| Formula | Space group | Case | Method | Remark | Result |
|---|---|---|---|---|---|
| structural model 2 of GeO2 on (001)-oriented Ge | - | Ge atom (bonded to 3 Ge at 2.55 to 2.64 Å; 0.0 Å from the defect's centre; 0.3 Å into the amorphous GeO2 from the interface) at a Ge dangling bond (backed by three Ge) (charge -1; 0.3 Å into the amorphous GeO2 from the interface) in a stack | r²SCAN ΔSCF on HSE06 geometries | atoms' shifts narrowly missed their lab check; one small model of the interface; includes this model's interface dipole | core-level Ge 2p binding-energy shift (relative to the mean line inside the Ge without the defect) -0.77 eV |
| hexagonal La2O3 | - | substitutional yttrium on the lanthanum site next to substitutional germanium on the lanthanum site (Y_La–Ge_La), charge +1, atom: Ge with 4 O at 1.76 to 1.81 Å, part of the defect | r²SCAN ΔSCF | such values missed their lab check | core-level Ge 2p binding-energy shift (relative to Ge on La's site at charge +1) -0.06 eV; initial-state part of the Ge 2p shift (relative to Ge on La's site at charge +1) -0.07 eV; final-state (screening) part of the Ge 2p shift (relative to Ge on La's site at charge +1) 0.01 eV |
| fully strained Si0.5Ge0.5 on Si(001) | - | Ge atom (bonded to 2 Si at 2.40 Å and 2 Ge at 2.43 to 2.44 Å; 3.9 Å from the defect's centre; 4.9 Å into the Si0.5Ge0.5 from the interface) at a Si vacancy (charge 0; 2.1 Å into the Si0.5Ge0.5 from the interface) in a stack | HSE06 ΔSCF | atoms' shifts narrowly missed their lab check; one small model of the interface | core-level Ge 2p binding-energy shift (relative to the same atom without the defect) -0.10 eV |
| monoclinic ZrO2 | P21/c | substitutional germanium on the zirconium site next to substitutional germanium on the zirconium site (Ge_Zr–Ge_Zr), charge -2, atom: Ge with 3 O at 1.93 to 2.03 Å, part of the defect | HSE06 ΔSCF on r²SCAN geometries | such values missed their lab check | core-level Ge 2p binding-energy shift (relative to Ge on Zr's site at charge 0) -2.16 eV |